DFT results

La4 Pd2 Te8 Th1 (C2, #5) | G0W0 with spin-orbit coupling | calculated bandgap energy: 1.1 eV
ordered Hf₀.₅Zr₀.₅O₂ (P2₁, #4) | HSE06 hybrid DFT | calculated bandgap energy: 5.7 eV
ordered Hf₀.₁₂₅Ti₀.₈₇₅ (P-6m2, #187) | r2SCAN meta-GGA | calculated bandgap energy: 0.0 eV
Bi2 Cd3 I12 (P-31m, #162) | r2SCAN meta-GGA | calculated bandgap energy: 2.8 eV
O48 Pd1 Si16 Ti7 (P1, #1) | r2SCANh | calculated bandgap energy: 2.3 eV
Bi2 I2 O4 Th1 (I4/mmm, #139) | DD-r2SCANH with spin-orbit coupling | calculated bandgap energy: 2.0 eV
YTeBr (Pnma) | r2SCAN+rVV10 | calculated bandgap energy: 2.3 eV
BaLa3W3ReN12 (R3) | r2SCAN meta-GGA | calculated bandgap energy: 1.1 eV